First-principles data

Q: What does r2SCAN+rVV10 give for a loss peak (mostly the O-H stretch of OH bonded to Ga) in the infrared difference spectrum (after less before, reacting groups only, field normal to the surface, 20 cm-1 line width) of the step O-Si(SiCl3)Cl2* + H2O → O-Si(SiCl3)Cl(OH)* + HCl (earlier: Si2Cl6 binds at O-H and loses Cl as HCl; SiCl3 = trichlorosilyl) on a-InGaZnO4 (6.9 OH/nm²) (cell area 1.2 nm²) (remark: such values missed their lab check in r2SCAN+rVV10; one small patch, and a learned potential made the glass; the product may have lower forms)?
A: The ν̃_harm is 3799 1/cm.

Q: What does r²SCAN give for Na on Mg's site next to interstitial H in MgO (space group Fm-3m) (charge 0, Cs symmetry, local vibrational mode: the highest of 3, mainly a stretch of O-H)?
A: The ν_harm is 3616 1/cm, the harmonic frequency with the defect's H replaced by D is 2635 1/cm and the harmonic vibrational frequency with ¹⁸O substituted for ¹⁶O at an O site 0.96 Å from the defect H atom is 3604 1/cm.

Q: What does rev-vdW-DF2 give for the band of the Si-O stretch of OH bonded to Hf and Si (mixed with the motion of the slab's own bonds; one mode per cell) at the reacting site after the step B-O-H* + Hf(NMe2)4 → B-O-Hf(NMe2)3* + HNMe2 (earlier: BCl3 binds at O-H and loses Cl as HCl, then H2O replaces the grafted group's Cl with OH, releasing HCl (twice)) on α-cristobalite SiO2(101) surface with 4.9 single silanol groups per nm² (cell area 1.6 nm²) (remark: such values missed their lab check in r2SCAN+rVV10; the product may have lower forms)?
A: The ν̃_harm is 836 1/cm.

Q: What does PBEsol give for the band of the rock of CH3 bonded to C (mixed with the rock of CH2 bonded to C and Ru; the lower in wavenumber of 2 such; 2 modes per cell) at the reacting site after the step Ru(dmbd)(CO)3 → Ru(dmbd)(CO)2* + CO (dmbd = 2,3-dimethylbutadiene) on β-Si3N4(0001) with surface densities of 6.0 nm⁻² for NH2 and 6.0 nm⁻² for NH (cell area 1.5 nm²) (remark: such values missed their lab check in r2SCAN+rVV10; the product may have lower forms)?
A: The intensity-weighted mean harmonic frequency is 955 1/cm.

Task: estimate the rev-vdW-DF2 result for the band of the symmetric C-H stretch of CH3 bonded to Si (3 modes per cell) at the reacting site after the step SiMe3(NMe2) → SiMe3* + NMe2* on bare Ag(111) (1.2 nm² cell) (remark: such values missed their lab check in r2SCAN+rVV10; the product may have lower forms).
Answer: intensity-weighted mean harmonic frequency 2902 1/cm

Q: What does r²SCAN give for a substitutional Te impurity at the As site complexed with a substitutional C impurity at the As site in zinc-blende aluminum arsenide (space group F-43m, cubic) (charge 0, Cs symmetry, local vibrational mode: the highest of 13 found about its light atoms, mainly a stretch of Al-C) (remark: further local modes may be missing)?
A: The ν_harm is 647 1/cm, the harmonic vibrational frequency (64-site supercell, single k-point) is 639 1/cm and the harmonic LVM frequency (defect carbon as ¹³C instead of ¹²C) is 626 1/cm.

Task: estimate the RPBE at r2SCAN's lattice result for the N self-interstitial complexed with a substitutional Sc impurity at the Ga site in wurtzite gallium(III) nitride (charge +1, Cs symmetry, local vibrational mode: the highest of 2, mainly a stretch of N-N).
Answer: ν_harm 1505 1/cm

Task: estimate the r²SCAN result for Al on La's site next to Si on La's site in hexagonal La2O3 (space group P-3m1) (charge -1, C1 symmetry, local vibrational mode: the 4th highest of 7, mainly a stretch of O-Al) (remark: its lab check passed, but had no case like this; the structure may be metastable in r2SCAN).
Answer: ν_harm 678 1/cm

Task: estimate the rev-vdW-DF2 result for the band of the bend of CH bonded to two C and Ru (mixed with the skeletal bend at CH bonded to two C and Cu; bend of CH bonded to two C and Cu; the 6th highest in wavenumber of 6 such; 6 modes per cell) at the reacting site after the step RuCp2 → Ru(C5H5)* + C5H5* on bare Cu(111) (0.9 nm² cell) (remark: such values missed their lab check in r2SCAN+rVV10; the product may have lower forms).
Answer: intensity-weighted mean harmonic frequency 781 1/cm

Q: What does PBEsol give for the band of the Mo-O stretch of O bonded to C and three Mo (the higher in wavenumber of 2 such; one mode per cell) at the reacting site before the step OMe* → O* + CH3* (earlier: OMe is adsorbed alone) on bare Mo(110) (1.1 nm² cell) (remark: such values missed their lab check in r2SCAN+rVV10)?
A: The ν̃_harm is 388 1/cm.

Task: estimate the rev-vdW-DF2 result for the band of the Si-Si stretch of SiH3 bonded to Si (mixed with the motion of the slab's own bonds; one mode per cell) at the reacting site after the step Si2H6(g) → Si2H5* + H* (at the two atoms of one dimer (bare Si and bare Si)) on clean Si0.25Ge0.75(001)-2×1 (2.5 nm² cell) (remark: the product may have lower forms).
Answer: ν̃_harm 394 1/cm

Q: What does HSE06 at r2SCAN's lattice give for a substitutional Cu impurity at the Zn site complexed with a substitutional Al impurity at the Zn site in zincite (zinc(II) oxide) (charge 0, C1 symmetry, local vibrational mode: the 2nd highest of 7, mainly a stretch of O-Al) (remark: its lab check passed, but had no case like this; the structure may be metastable in r2SCAN)?
A: The ν_harm is 688 1/cm.

Task: estimate the r2SCAN+rVV10 result for the band of the symmetric N-H stretch of NH2 bonded to Hf (2 modes per cell) at the reacting site after the step N-H* + N-Hf(NH2)3* → (N)2Hf(NH2)2* + NH3 (earlier: HfCl4 binds at N-H and loses Cl as HCl, then NH3 replaces the grafted group's Cl with NH2, releasing HCl (three times)) on saturated AlN(10-10) with one Al–NH2 bond per topmost Al and one N–H bond per topmost N (cell area 0.9 nm²) (remark: the product may have lower forms).
Answer: intensity-weighted mean harmonic frequency 3469 1/cm, anharmonic vibrational frequency in the Morse approximation 3309 1/cm and harmonic band position after H → D exchange 2508 1/cm

Task: estimate the PBEsol at r2SCAN's lattice result for N on O's site next to a vacancy of Sc in cubic Sc2O3 (space group Ia-3) (charge +1, C1 symmetry, local vibrational mode: the 2nd highest of 2, an asymmetric O-N-O stretch) (remark: its lab check passed, but had no case like this).
Answer: ν_harm 881 1/cm

Q: What does HSE06 at r2SCAN's lattice give for a substitutional Si impurity at the Hf site complexed with a substitutional N impurity at the O site in ordered Hf0.5Zr0.5O2 (space group Pc, monoclinic) (polar orthorhombic phase, Hf and Zr in alternate (001) planes, charge +2, at a 4-fold site of O, C1 symmetry, local vibrational mode: the highest of 4, mainly a stretch of O-N) (remark: its lab check passed, but had no case like this)?
A: The ν_harm is 1155 1/cm.

Q: What does r2SCAN+rVV10 give for the band of the antisymmetric Ge-H stretch of GeH2 bonded to two Ge (one mode per cell) at the reacting site after the step Ge2H6(g) → Ge2H5* + H* (at the two atoms of one dimer (bare Ge and bare Ge)) on H/Si(001)-(2×1) (fully covered apart from the reacting sites) (cell area 2.4 nm²) (remark: the product may have lower forms)?
A: The ν̃_harm is 2121 1/cm, the anharmonic vibrational frequency in the Morse approximation is 2041 1/cm and the harmonic band position after H → D exchange is 1512 1/cm.